First-principles data

* GaN, layered hexagonal, buckling suppressed by constraint, Gd dopant on 8.33% of cation sites, epitaxially strained to the (0001) plane of the wurtzite phase at +2% biaxial strain, single Ga44Gd4N48 SQS: PBEsol (remark: not checked against measurements) a-axis lattice parameter 3.304 angstrom, cell parameter c 4.907 angstrom
* AlRu (Pm-3m), He bound to the Al vacancy, He next to 7 Al and 7 Ru, one Ru atom moved from its own site to a site of Al, including the vacancy's formation, He taken from He gas, removed Al referred to the pure element: RPBE on rescaled r2SCAN geometries (remark: not checked against measurements) heat of solution without zero-point correction 5.26 eV, E_sol incl. r2SCAN ZPE 5.34 eV
* Fe cluster with 4 atoms on Ru(0001), no reaction with the surface: r2SCAN+rVV10 (remark: this method missed its lab check; a larger cell may hold a lower, longer shape; the program warned about an electronic state; its magnetic state differs between methods) energy of the heaped or upright form less the flat-lying form 1.54 eV
* otherwise H-terminated Si(110), band of the symmetric Ge-H stretch of GeH3 bonded to Si (one mode per cell) at the reacting site after the step GeH4(g) → GeH3* + H* (at two bonded surface atoms (bare Si and bare Si)), cell area 1.3 nm²: PBEsol (remark: the product may have lower forms) ⟨d⟩ of the stretching bonds 1.539 angstrom
* bare NiAl (110) substrate, surface Al atom (bonded to 6 Ni and 2 Al, and to F and C of the adsorbate; 0.5 Å above the adsorbate-free surface's top heavy atom) beside reacted CF (split into C (on Al and Ni) and F (on Al)), surface coverage 1.08 nm⁻²: PBEsol ΔSCF on r2SCAN+rVV10 geometries (remark: its lab check passed, but had no case like this; its calibration, in a metal, may not carry over; other products may be lower) Al 2p3/2 binding energy (referenced to the Fermi level, calibrated to one measured line) 72.82 eV
* product-side complex in the gas-phase protolytic ligand exchange Rh(CH2CHCH2)(CO)2 + CH3OH → Rh(CH3O)(CO)2 + CH3CHCH2, total electron spin 0: PBE0-D3(BJ)//ωB97X-D3(BJ) (remark: not checked against measurements) enthalpy relative to the separated reactants at 298 K 6.9 kJ mol⁻¹
* a-Si3N4 with 4.3 NH2/nm² and 4.3 NH/nm², reaction ZrCp(NMe2)3 → ZrC11H23N3* (in which the surface's N-Si bond parts; ZrCp(NMe2)3 = (cyclopentadienyl)tris(dimethylamido)zirconium), 1.16 nm² supercell: rev-vdW-DF2//r2SCAN+rVV10 (remark: not checked against measurements; its edge-sharing tetrahedra may be unusually reactive; one patch of a glass that a learned potential made; other bonds change too; the slab has a lower form) ΔE_rxn (separated reactants → adsorbed products, surface annealed) -1.32 eV
* a free-standing (010) film of 6 cation layers cut from polar orthorhombic (Pca21) Hf0.5Zr0.5O2, polar axis c, Hf and Zr in alternate planes, 2×1 cell, bare: r2SCAN+rVV10 (remark: not checked against measurements) ratio of mid-film to bulk polar displacement along the bulk polar direction 85 %, size of the in-plane polar shift between the cation and anion sublattices in the middle of the film 0.251 angstrom, size of the out-of-plane polar shift between the cation and anion sublattices in the middle of the film 0.000 angstrom
* α-cristobalite SiO2(101) with 4.9 single silanols per nm², surface O atom (bonded to H and Si, and to Hf of the adsorbate; level with the adsorbate-free surface's top heavy atom) beside the adsorbed product of the step Hf-O-H* + LaCp3 → Hf-O-La(C5H5)2* + CpH (earlier: HfCl4 binds at O-H and loses Cl as HCl, then H2O replaces the grafted group's Cl with OH, releasing HCl (three times)), coverage 0.61 per nm²: HSE06 ΔSCF on r2SCAN+rVV10 geometries (remark: its lab check passed, but had no case like this; the product may have lower forms) binding energy Eb of the oxygen 1s level with respect to the vacuum level of the surface without adsorbates (calibrated to one measured line) 539.67 eV, XPS chemical shift of O 1s from the substrate component 1.72 eV
* reduced-density amorphous InGaZnO4 (ρ = 5.24 g cm⁻³), O atom (bonded to 2 Ga and 1 Zn; 3.13 Å from the defect) at an O vacancy (charge 0; the missing O was bonded to 2 Ga and 1 Zn; nearest metals Ga at 1.6 Å, Ga at 1.7 Å, Zn at 2.6 Å, Ga at 3.3 Å and Zn at 3.5 Å): HSE06 on r2SCAN geometries (remark: such values missed their lab check; a learned potential made the glass) ¹⁷O NMR quadrupolar coupling parameter C_Q 5.61 MHz
* gaseous Cu(CNMe)⁺, singlet, cation of: (methyl isocyanide)copper: ωB97X-D3(BJ) zero-point energy 1.301 eV, lowest normal-mode frequency (harmonic) 145 cm^-1, maximum harmonic vibrational wavenumber 3199 cm^-1
* a-InZnO (In:Zn = 1:2), O atom (bonded to 2 In and 2 Zn; 3.73 Å from the defect) at an O vacancy holding one H (charge -1; as H on metal; the missing O was bonded to 4 In; nearest metals In at 1.9 Å, In at 2.2 Å, In at 2.3 Å, In at 2.7 Å and Zn at 2.9 Å): r2SCAN (remark: such values missed their lab check; a learned potential made the glass; it may ionize in a larger cell; metals trap two of the electrons, and in HSE06 such forms are almost never as stable as charge +1) ¹⁷O NMR quadrupolar coupling parameter C_Q 1.96 MHz, EFG asymmetry parameter η 0.41
* amorphous HfO2 with 6.7 OH per nm², N atom (bonded to 2 C and Hf; accepting an H bond from O) of intact adsorbed Hf(NMe2)4, coverage 0.84 per nm²: r2SCAN ΔSCF on r2SCAN+rVV10 geometries (remark: its lab check passed, but had no case like this; one small patch, and a learned potential made the glass; at best metastable, as a reacted form is lower; a bond of the surface opens) binding energy Eb of the nitrogen 1s level with respect to the vacuum level of the surface without adsorbates (calibrated to one measured line) 402.68 eV
* reaction of H2O with GeH2F(SiH3) in water to give H2 and GeHF(OH)(SiH3), 1 molar in pure water, molecules treated as undissociated, explicit solvent omitted: LC-ωPBE-D3(BJ)/SMD//B3LYP-D4 (remark: checked against only a few measurements) reaction free energy at 25 °C -16.1 kJ mol⁻¹
* w-BN with a 180° domain wall on (21-30), an IDB* broken by a kink at every 2.5 cells, which steps forward by shifting these kinks along, with both directions across the polar axis strained by +2%: r2SCAN+rVV10 (remark: not checked against measurements) domain wall formation energy (DWE) 858.5 mJ/m², DW migration barrier (whole wall, one step) 614.4 mJ/m², electric field at which the barrier to whole-wall motion vanishes at 0 K 68 MV/cm, polarization change across the domain wall 414.2 μC/cm²
* a-InZnO (In:Zn = 5:1), In atom (bonded to 5 O; to 6 O without the defect; 2.83 Å from the defect) at an O vacancy (charge 0; the missing O was bonded to 4 In; nearest metals In at 1.8 Å, In at 2.0 Å, In at 2.8 Å, In at 2.8 Å and In at 3.7 Å): r2SCAN (remark: not checked against measurements; a learned potential made the glass; the structure isn't a minimum in HSE06; it may ionize in a larger cell; includes a lasting rearrangement of the glass; with the core hole its sign may differ) In 1s BE shift (initial state only) vs. mean In BE of the defect-free film 0.06 eV, initial-state contribution to the In 1s binding energy shift, referenced to the same atom with no defect present 0.14 eV